Computed values

crystal, system, functional, remark, result
an interstitial O2 molecule in amorphous In-Ga-Zn oxide (In:Ga:Zn = 1:1:4), "Fermi level at the conduction band minimum, against O2 gas", DD-PBE0, "a learned potential made the glass; not checked against measurements, and a related check on crystals missed; without dispersion", SD of E_f over sites next to voids (q = 0) 0.31 eV; SD of E_f over sites next to voids (q = -1) 0.34 eV; SD of E_f over sites next to voids (q = -2) 0.21 eV
gaseous AlCl3(CO)⁺, "doublet, cation of: carbonyltrichloroaluminium", ωB97X-D3(BJ), -, Hirshfeld partial charge on aluminum 0.54 e; least positive Hirshfeld partial charge among the chlorine atoms -0.08 e; most positive Hirshfeld charge on a single Cl atom 0.11 e; Hirshfeld partial charge on the carbonyl (CO) ligand 0.32 e; Hirshfeld atomic spin population of aluminum 0.01; lowest integrated spin density on a single Cl atom (Hirshfeld partitioning) 0.00
InP (F-43m) with Cd on 1.56% of the In sites (3.1×10²⁰ cm⁻³), "periodic array of neutral dopants, at the undoped r2SCAN+rVV10 lattice, no spin-orbit coupling", r²SCAN, not checked against measurements, "VBM energy of the doped crystal relative to the pristine VBM, after alignment at the host cores 0.053 eV; VBM spectral weight 95 %; percentage contribution of cadmium to the valence band maximum (VBM) 1.7 %; doping-induced conduction band edge shift (aligned at the host cores) 0.030 eV; Bloch spectral weight of the CB edge 99 %; Cd character of the CBM 0.3 %"
isolated slab with 4 metal-atom layers built from bulk ferroelectric Pca21 Hf0.5Zr0.5O2 in the (010) orientation, "polar axis c, Hf and Zr in alternate planes, in-plane lattice relaxed, with areas as cut, bare", r2SCAN+rVV10, not checked against measurements, "d_1,2 (cation layers numbered from the surface, mean of both surfaces) 2.247 Å; d_2,3 (cation layers numbered from the surface, mean of both surfaces) 2.705 Å"